r2SCAN run on Mg3CrRh4 (space group P4/mmm) finished: states at the Fermi level = 0.43 per eV per atom